tetragonal MgK2Cl2I2 in I4/mmm, No. 139, at p = 2 GPa by GGA-PBEsol -> median energy of optical transitions 7.896 eV